First-principles data

DFT (r2SCAN) predicts that In₂P₂S₂SeTe₅ [P1] (+1% [010] uniaxial strain, lateral dimensions fixed) has a ⟨dNN⟩ of 2.330 angstrom, a shortest bond length from S to its first coordination sphere of 2.049 angstrom and a distance from sulfur to the furthest atom in its first coordination sphere of 2.051 angstrom.
DFT (r2SCAN) predicts that InN₃Sc₂ [Immm] ((010)-plane biaxial strain: +1.6%, cell clamped out of plane) has a ⟨dNN⟩ of 2.265 angstrom, a shortest bond length from N to its first coordination sphere of 2.255 angstrom and a distance from nitrogen to the furthest atom in its first coordination sphere of 2.377 angstrom.